First-principles data

FeRhO4 (Cmmm) was studied in r2SCAN+U, where its net spin moment equals 0.0 μ_B/atom.
Within HSE06+D3, bismuth tellurium iodide (No. 186) is found to have a net spin moment of 0.0 μ_B/atom.
Within r2SCAN meta-GGA, CsSc2F7 (I4/mcm) is found to have a net spin moment of 0.0 μ_B/atom.
Ga3CoYGe (No. 107) was studied in r2SCAN meta-GGA, where its net spin moment equals 0.0 μ_B/atom.
Within r2SCAN meta-GGA, lithium aluminum disulfide (No. 26) is found to have a net spin moment of 0.0 μ_B/atom.
CsAlGe3O8 (P-1) was studied in r2SCAN+rVV10, where its net spin moment equals 0.0 μ_B/atom.
PtSc4B2As (No. 140) was studied in r2SCAN meta-GGA (remark: the magnetic order is undecided), where its net spin moment equals 0.1 μ_B/atom.
ReTiF8 (No. 65) was studied in HSE06 hybrid DFT, where its net spin moment equals 0.0 μ_B/atom.
Pb6PdBa (No. 87) was studied in r2SCAN meta-GGA, where its net spin moment equals 0.0 μ_B/atom.
Within r2SCAN meta-GGA, NaCuCdS2 (P3m1) is found to have a net spin moment of 0.0 μ_B/atom.
Within r2SCAN+rVV10, Cs2AgAsBr6 (P4mm) is found to have a net spin moment of 0.0 μ_B/atom.
Al3Sc2Li (No. 166) was studied in DFT (PBE), where its net spin moment equals 0.0 μ_B/atom.
Within r2SCAN+U, Ni7Na13O20 (No. 2) (remark: the magnetic order is undecided) is found to have a net spin moment of 0.0 μ_B/atom.
Mg3BaRbAs3 (No. 129) was studied in r2SCAN+rVV10, where its net spin moment equals 0.0 μ_B/atom.
Within HSE06+D3, CaMn2P2 (P-3m1) is found to have a net spin moment of 0.0 μ_B/atom.
FeLa2Sb4 (No. 113) was studied in r2SCAN meta-GGA, where its net spin moment equals 0.0 μ_B/atom.
Within r2SCAN meta-GGA, NiV4P (No. 97) is found to have a net spin moment of 0.0 μ_B/atom.
IrAuF8 (No. 12) was studied in DFT (PBE), where its net spin moment equals 0.0 μ_B/atom.
Within HSE06 hybrid DFT, TlF3 (Fm-3m) is found to have a net spin moment of 0.0 μ_B/atom.
CaFeO2Cl (C2/m) was studied in DFT (PBE), where its net spin moment equals 0.0 μ_B/atom.
NaCu2TaSe4 (I-42m) was studied in vdW-DF-cx, where its net spin moment equals 0.0 μ_B/atom.
BaMnCuAs2 (I-4m2) was studied in r2SCAN meta-GGA, where its net spin moment equals 0.8 μ_B/atom.
Within r2SCAN meta-GGA, MnRuH3 (R-3c) is found to have a net spin moment of 0.0 μ_B/atom.
PdMnBaAs2 (No. 129) was studied in r2SCAN meta-GGA, where its net spin moment equals 0.0 μ_B/atom.